Computed values

the reaction cyclo[C(CHCH)CH(O)CHCHCHCH]* → cyclo[C(CHC)CH(O)CHCHCHCH]* + H* on Ru(10-11)
functional: rev-vdW-DF2
remark: this method missed its lab check
activation energy from the adsorbed reactant: 0.45 eV

dissociation of adsorbed MoOCl₄ into adsorbed MoOCl₃ and Cl on O-precovered Mo(110) (10.7 O atoms per nm²), 1.12 nm² cell
functional: optB88-vdW//rev-vdW-DF2
remark: the same calculation in rev-vdW-DF2 missed its lab check on clean surfaces' barriers; the layer rearranges into a higher form than its reference, and a lower one may exist; a pose with a barely broken bond is lower; an adsorbed state may be short-lived; it may split as it lands; the layer has a lower arrangement that the search missed; the barrier may be far too high, as the path may not begin at the reactant's lowest pose; a lower path, on which other bonds change too, may exist
activation energy from the adsorbed reactant: 0.51 eV

elementary step *AlF → *Al + *F on W(110)
functional: r2SCAN+rVV10//rev-vdW-DF2
remark: the same calculation in rev-vdW-DF2 missed its lab check
activation energy from the adsorbed reactant: 1.22 eV
apparent activation barrier, referenced to the gas-phase reactant: -1.99 eV

COOH* → CO₂* + H* on the Al-terminated RuAl(100) surface
functional: rev-vdW-DF2
remark: this method missed its lab check
activation energy from the adsorbed reactant: 1.26 eV

elementary step HCO* → CO* + H* over the silicon-terminated (021) facet of C49-phase TiSi₂ (axis convention a < c < b)
functional: rev-vdW-DF2
remark: this method missed its lab check
activation energy from the adsorbed reactant: 0.88 eV

CFO(a) → CO(a) + F(a) on the Rh(211) facet
functional: rev-vdW-DF2
remark: this method missed its lab check; the saddle is mainly another motion than the bond's breaking
activation energy from the adsorbed reactant: 0.39 eV

reaction SiClI2* → SiI2* + Cl* on Si-terminated ZrSi2(021) (axes c < a < b)
functional: r2SCAN+rVV10//rev-vdW-DF2
remark: the same calculation in rev-vdW-DF2 missed its lab check; the saddle has no imaginary mode on a rigid slab; the surface itself rearranges; the saddle is mainly another motion than the bond's breaking
activation energy from the adsorbed reactant: 0.49 eV

CH₂CHCHC* → CHCHCHC* + H* on the Al-terminated Al₃Ti(110) surface
functional: r2SCAN+rVV10//rev-vdW-DF2
remark: the same calculation in rev-vdW-DF2 missed its lab check
activation energy from the adsorbed reactant: 1.44 eV

reaction dmap* → CH3N(CH3)CH2C(CH3)O* + H* on Ni/Si-terminated NiSi(111), dmap: 1-dimethylamino-2-propoxide
functional: r2SCAN+rVV10//rev-vdW-DF2
remark: the same calculation in rev-vdW-DF2 missed its lab check
activation energy from the adsorbed reactant: 1.34 eV

CF₂O(a) → CF₂(a) + O(a) on the Ir(211) facet
functional: RPBE//rev-vdW-DF2
activation energy from the adsorbed reactant: 0.96 eV
apparent activation barrier, referenced to the gas-phase reactant: 0.54 eV

reaction Al(hfac)I* → AlI* + hfac* on Al-terminated θ-CuAl2(001), hfac: hexafluoroacetylacetonate
functional: RPBE//rev-vdW-DF2
remark: the saddle has no imaginary mode on a rigid slab
activation energy from the adsorbed reactant: 0.75 eV

cleavage of adsorbed cyclo[CH(SiI₃)CHCHCHCH] into adsorbed cyclopentadienyl and adsorbed SiI₃ on the Si-terminated Mo₃Si(110) surface
functional: rev-vdW-DF2
remark: this method missed its lab check
activation energy from the adsorbed reactant: 0.44 eV
apparent activation barrier, referenced to the gas-phase reactant: -1.92 eV

dissociation of adsorbed cyclo[C(CH₂CH₃)(SiCl₃)CHCHCHCH] into adsorbed EtCp and SiCl₃ on the Si-terminated IrSi(011) surface (lattice parameters b < a < c)
functional: RPBE//rev-vdW-DF2
remark: only an estimate, as no saddle converged
activation energy from the adsorbed reactant: 1.48 eV
apparent activation barrier, referenced to the gas-phase reactant: 1.38 eV

the reaction AlH3(N(CH3)3)* → AlH2(N(CH3)3)* + H* on Al/Ni-terminated NiAl(110) precovered with 22.4 Ni per nm², 0.94 nm² cell
functional: rev-vdW-DF2
remark: this method missed its lab check on clean surfaces' barriers; a bond is so stretched that an adsorbate may be little more than its pieces; an adsorbed state may be short-lived; it may split as it lands
activation energy from the adsorbed reactant: 0.01 eV

reaction CH₃C(C)CCH₃* → CH₃C(C)CCH₂* + H* on Ru/Si-terminated CsCl-type RuSi(110)
functional: rev-vdW-DF2
remark: this method missed its lab check
activation energy from the adsorbed reactant: 0.67 eV

Al(N(CH₃)₂)(Me-amd)* → Al(Me-amd)* + N(CH₃)₂* on the Al/Co-terminated CoAl(110) surface, Me-amd: N,N'-dimethylacetamidinate
functional: RPBE//rev-vdW-DF2
activation energy from the adsorbed reactant: 0.83 eV